Computed values

When polar orthorhombic (Pca21) Hf0.5Zr0.5O2 with Al on 6.25% of the cation sites and P on 6.25% of the cation sites (stress-free, one quasi-random Hf14Zr14Al2P2O64 cell, single domain, axis 1 the long one and 3 along the polarization as counted from fluorite) is calculated with LDA (remark: not checked against measurements), the elastic constant C11 is 334 GPa, the elastic constant C22 is 338 GPa, the elastic constant C33 is 344 GPa, the elastic constant C23 is 137 GPa, the elastic constant C13 is 122 GPa and the elastic constant C12 is 134 GPa.
We ran PBEsol (partly with r²SCAN force constants) + T-matrix and Boltzmann transport on the Co interstitial (Co_i) in 4H-silicon carbide (4H stacking, charge +1, 2 unpaired electrons, free carriers not scattering phonons, mean over directions) (remark: the same calculation in r2SCAN missed its lab check on dopants that give free carriers; the defect's scattering is probably a little low; leaves out scattering by the defect's spin or reorientation) and found that its lattice thermal conductivity at 300 K (1e17 defects/cm³) is 423 W/(m K), its lattice thermal conductivity at 300 K (1e18 defects/cm³) is 405 W/(m K), its lattice thermal conductivity at 300 K (1e19 defects/cm³) is 325 W/(m K) and its lattice thermal conductivity at 300 K (1e20 defects/cm³) is 179 W/(m K).
We ran r²SCAN ΔSCF on the nearest metal to an H on metal at an O vacancy holding one H (charge -1; with two electrons trapped on metals) in non-crystalline In–Ga–Zn oxide with [In]:[Ga]:[Zn] = 10:1:1 (remark: not checked against measurements; a learned potential made the glass; most sites may ionize in a larger cell; some sites aren't minima in HSE06; some sites include a lasting rearrangement of the glass; most sites are probably less stable than at charge +1) and found that its scatter (1σ) of the core-level In 3d binding-energy shift (over 17 sites where that is In) is 0.24 eV.
When P-site B (B_P) in Ga3AlP4 (P-43m, cubic) (atomically ordered alloy) is calculated with HSE06, the highest stable charge is 0.00 e and the lowest stable charge is -2 e.
We ran TASK on r²SCAN geometries on bulk InN (P63mc) in which sulfur occupies 6.25% of the nitrogen positions (impurity density 2.0×10²¹ cm⁻³) (neutral dopants in a periodic supercell, undoped r2SCAN lattice parameters, without SOC) (remark: not checked against measurements) and found that its number of free electrons per dopant is 1.
We ran HSE06 on r²SCAN geometries on a Zn atom (bonded to 5 O; to 4 O without the defect; 3.67 Å from the defect) at interstitial H (charge -1; as a hydroxyl; nearest metals Zn at 2.5 Å, Zn at 2.5 Å, Zn at 2.5 Å, Zn at 2.6 Å and Zn at 3.1 Å) in indium zinc oxide (amorphous, 1 In per 5 Zn) (remark: such values missed their lab check; a learned potential made the glass; it may ionize in a larger cell; metals trap two of the electrons, and in HSE06 such forms are almost never as stable as charge +1; the sign means little, as η is near 1) and found that its quadrupole coupling C_Q of ⁶⁷Zn is -13.4 MHz.
When an ordered substitutional alloy with Mg occupying 1/16 of the Ge sites in germanium (Ge) (Fd-3m, cubic) (electrically neutral F-43m cell of Ge15Mg, tensile test along [111], fully relaxed apart from the imposed strain) is calculated with r2SCAN, the transverse strain (perpendicular to the load and to [1-10], at 15% tensile strain) is -2.6 %, the transverse strain (perpendicular to the load and to [1-10], at 17.5% tensile strain) is -2.8 % and the transverse strain (perpendicular to the load and to [1-10], at 20% tensile strain) is -3.0 %.
We ran r2SCAN on an O atom (bonded to 1 Ga and 2 Zn; to 2 Ga and 2 Zn without the defect; 3.39 Å from the defect) at interstitial H (charge +1; as a hydroxyl; nearest metals Ga at 2.3 Å, Zn at 2.4 Å, Zn at 2.5 Å, Ga at 2.7 Å and Ga at 2.8 Å) in gallium zinc oxide (amorphous, 1 Ga per 1 Zn) (remark: such values missed their lab check; a learned potential made the glass) and found that its quadrupole coupling C_Q of ¹⁷O is 4.53 MHz and its field-gradient asymmetry η is 0.61.